Calculated properties

crystal & space group & system & functional & remark & result \\
\hline
PtPdSi & I-4m2 & - & vdW-DF-cx & - & density of states within about 0.2 eV of the Fermi level 0.445 states/eV per atom; mean Fermi velocity 6.806 10⁵ m/s \\
CrB-type CaSi & Cmcm & (001) surface, 7.7 Å film & r2SCAN+D3(BJ) & - & density of states within about 0.2 eV of the Fermi level 0.431 states/eV per atom \\
RuCoNiGe6(11-20) surface & P3m1, no. 156 & 4.1 Å film & PBE & - & density of states within about 0.2 eV of the Fermi level 0.613 states/eV per atom \\
W2Mo & P-3m1, no. 164 & - & PBEsol & - & density of states within about 0.2 eV of the Fermi level 0.498 states/eV per atom; mean Fermi velocity 7.931 10⁵ m/s \\
AuAg3(0001) surface & P6_3/mmc, no. 194 & 9.4 Å film & RPBE & doubtful & density of states within about 0.2 eV of the Fermi level 0.210 states/eV per atom \\
GeIn2Te4 & R-3m, no. 166 & 2D slab, 1 layer & LDA & - & density of states within about 0.2 eV of the Fermi level 0.263 states/eV per atom \\
Si3C & R3m & (11-20) surface, 4.9 Å film & WC & - & density of states within about 0.2 eV of the Fermi level 0.376 states/eV per atom \\
4H-Cu & P63/mmc & (0001) surface, 4.1 Å film & RPBE & - & density of states within about 0.2 eV of the Fermi level 0.358 states/eV per atom \\